Simulation summary

Within SCAN+rVV10, In3B3N4P2 (space group Amm2, No. 38) is found to have a density of states within about 0.4 eV of the Fermi energy of 0.170 states/eV per atom. Within HSE06 hybrid DFT, MgCdZnSe3 (space group P6_3mc, No. 186) (under 6 GPa) is found to have an optical absorption threshold at 10 per micron of 4.035 eV, a R(589 nm) of 16.90 %, a n at 589 nm of 2.396, an optical constant k at λ = 589 nm of 0.001, a n at 193 nm of 2.694 and an optical constant k at λ = 193 nm of 1.581. Ga3Al5PAs7 (space group R3m, No. 160) (under 3 GPa) was studied in DFT (PBEsol), where its CBM effective mass equals 0.33 mₑ. Na2Ag2GeSn (space group P-6m2, No. 187) was studied in DFT (PBEsol), where its R(589 nm) equals 69.83 %, its n at 589 nm equals 1.956, its optical constant k at λ = 589 nm equals 4.147, its n at 193 nm equals 0.834 and its optical constant k at λ = 193 nm equals 1.569.